First-principles data

We ran r2SCAN+rVV10 on Mg ad-cluster of 6 atoms on Al(111) (best structure from the search, no reaction with the substrate) (remark: this method missed its lab check) and found that its binding energy per atom against isolated adatoms (positive if bound) is 0.35 eV, its energy to detach one atom as an isolated adatom is 0.46 eV, its energy per atom relative to the bulk metal is 0.23 eV, its binding energy per atom against free atoms (positive if bound) is 1.58 eV, its energy to split into adsorbed clusters of 4 and 2 atoms is 0.62 eV and its energy to split into adsorbed clusters of 3 and 3 atoms is 0.59 eV. When a 3-atom ruthenium cluster adsorbed on the hydrogen-passivated 4H-SiC(0001) surface (one H per outermost Si) (most stable structure found, including reactions with the surface) is calculated with PBEsol (remark: the same calculation in r2SCAN+rVV10 missed its lab check; it reacts with the surface, and a lower structure may well be missing), the binding energy per atom against isolated adatoms (positive if bound) is 0.47 eV. When Pd_3 supported on Si(100)(2×1)-H, two H per dimer (one on each dimer atom) (most stable structure found, including reactions with the surface) is calculated with rev-vdW-DF2 (remark: the same calculation in r2SCAN+rVV10 missed its lab check; an atom lies within the surface; it reacts with the surface, and a lower structure may well be missing), the binding energy per atom against isolated adatoms (positive if bound) is 0.08 eV, the energy per atom relative to the bulk metal is 0.36 eV and the binding energy per atom against free atoms (positive if bound) is 3.67 eV. We ran PBEsol on Al_3 cluster on monolayer MoSe2 (best structure from the search, no reaction with the substrate) (remark: the same calculation in r2SCAN+rVV10 missed its lab check; the program warned about an electronic state) and found that its binding energy per atom against isolated adatoms (positive if bound) is 0.41 eV, its energy to detach one atom as an isolated adatom is 0.72 eV, its energy per atom relative to the bulk metal is 1.86 eV and its binding energy per atom against free atoms (positive if bound) is 1.95 eV. We ran r2SCAN+rVV10 on a 4-atom bismuth nucleus on the clean RuAl(110) surface (best structure from the search, no reaction with the substrate) (remark: this method missed its lab check; the program warned about an electronic state; the slab's magnetism may be an artefact) and found that its binding energy per atom against isolated adatoms (positive if bound) is 0.08 eV, its energy to detach one atom as an isolated adatom is 0.20 eV, its binding energy per atom against free atoms (positive if bound) is 3.94 eV and its energy to split into adsorbed clusters of 2 and 2 atoms is 0.22 eV. We ran r2SCAN+rVV10 on a 6-atom Ag cluster on bare rutile TiO2(110) (lowest form found, unreacted with the surface) (remark: this method missed its lab check; depends on the slab's thickness) and found that its binding energy per atom against isolated adatoms (positive if bound) is 1.05 eV, its energy to detach one atom as an isolated adatom is 0.92 eV, its energy per atom relative to the bulk metal is 1.05 eV, its binding energy per atom against free atoms (positive if bound) is 2.12 eV, its energy to split into adsorbed clusters of 4 and 2 atoms is 1.15 eV and its energy to split into adsorbed clusters of 3 and 3 atoms is 0.84 eV. When a 4-atom Re cluster on bare ZrN(100) (lowest form found, unreacted with the surface) is calculated with r2SCAN+rVV10 (remark: this method missed its lab check), the binding energy per atom against isolated adatoms (positive if bound) is 1.50 eV, the energy per atom relative to the bulk metal is 2.25 eV, the binding energy per atom against free atoms (positive if bound) is 5.71 eV and the energy to split into adsorbed clusters of 2 and 2 atoms is 2.90 eV. When a 3-atom Ir cluster on W(110), with half a layer of O in threefold hollows (2×1) (lowest form found, including any reaction with the surface) is calculated with RPBE (remark: the same calculation in r2SCAN+rVV10 missed its lab check; may include a change of the surface itself; it reacts with the surface, and a lower structure may well be missing), the binding energy per atom against isolated adatoms (positive if bound) is -0.05 eV. We ran r2SCAN+rVV10 on a 5-atom Co cluster on α-cristobalite SiO2(101) at 4.9 Cl nm⁻² (best structure from the search, no reaction with the substrate) (remark: this method missed its lab check; an atom lies within the surface; includes the cost of raising sunken adatoms to the surface; rests on an intact structure that is metastable against reacting with the surface; the heaped form may be barely stable, or a saddle) and found that its binding energy per atom against isolated adatoms (positive if bound) is 1.54 eV. When a 6-atom zinc nucleus on the clean MgO(100) surface (best structure from the search, no reaction with the substrate) is calculated with PBEsol (remark: the same calculation in r2SCAN+rVV10 missed its lab check; a larger cell may hold a lower, longer shape), the binding energy per atom against isolated adatoms (positive if bound) is 0.39 eV, the energy to detach one atom as an isolated adatom is 0.53 eV, the energy per atom relative to the bulk metal is 1.00 eV, the binding energy per atom against free atoms (positive if bound) is 0.58 eV, the energy to split into adsorbed clusters of 4 and 2 atoms is 0.74 eV and the energy to split into adsorbed clusters of 3 and 3 atoms is 1.02 eV. When Re ad-cluster of 6 atoms on Ag(111) (best structure from the search, no reaction with the substrate) is calculated with RPBE (remark: the same calculation in r2SCAN+rVV10 missed its lab check), the binding energy per atom against isolated adatoms (positive if bound) is 3.19 eV, the energy per atom relative to the bulk metal is 2.41 eV, the binding energy per atom against free atoms (positive if bound) is 4.63 eV, the energy to split into adsorbed clusters of 4 and 2 atoms is 5.67 eV and the energy to split into adsorbed clusters of 3 and 3 atoms is 6.02 eV. When a 5-atom Mo cluster on hydroxylated monoclinic HfO2(-111), with 2.3 terminal OH and 2.3 bridging OH per nm² (lowest form found, unreacted with the surface) is calculated with PBEsol (remark: the same calculation in r2SCAN+rVV10 missed its lab check; the intact adatom is only metastable; rests on an intact structure that is metastable against reacting with the surface; a cluster reacted with the surface in this method; the flat form isn't level), the binding energy per atom against isolated adatoms (positive if bound) is 2.46 eV and the energy to detach one atom as an isolated adatom is 2.98 eV. We ran PBEsol on the Nb_3 cluster on a 1T-SnS2 monolayer (most stable structure found, including reactions with the surface) (remark: the same calculation in r2SCAN+rVV10 missed its lab check; it reacts with the surface, and a lower structure may well be missing) and found that its binding energy per atom against isolated adatoms (positive if bound) is 1.20 eV and its energy per atom relative to the bulk metal is -0.35 eV. We ran RPBE on Sb ad-cluster of 2 atoms on Rh(111) (best structure from the search, no reaction with the substrate) (remark: the same calculation in r2SCAN+rVV10 missed its lab check) and found that its binding energy per atom against isolated adatoms (positive if bound) is -0.01 eV, its energy to detach one atom as an isolated adatom is -0.02 eV and its binding energy per atom against free atoms (positive if bound) is 3.97 eV. We ran PBEsol on Re_5 on clean W-terminated WC(0001) (best structure from the search, no reaction with the substrate) (remark: the same calculation in r2SCAN+rVV10 missed its lab check) and found that its binding energy per atom against isolated adatoms (positive if bound) is 0.49 eV, its energy to detach one atom as an isolated adatom is 0.81 eV, its energy per atom relative to the bulk metal is 1.22 eV, its binding energy per atom against free atoms (positive if bound) is 7.56 eV and its energy to split into adsorbed clusters of 3 and 2 atoms is 1.82 eV. When a 6-atom palladium nucleus on the clean NiAl(110) surface (best structure from the search, no reaction with the substrate) is calculated with RPBE (remark: the same calculation in r2SCAN+rVV10 missed its lab check; a larger cell may hold a lower, longer shape), the binding energy per atom against isolated adatoms (positive if bound) is 0.10 eV, the energy to detach one atom as an isolated adatom is 0.08 eV, the binding energy per atom against free atoms (positive if bound) is 3.29 eV, the energy to split into adsorbed clusters of 4 and 2 atoms is 0.13 eV and the energy to split into adsorbed clusters of 3 and 3 atoms is 0.24 eV.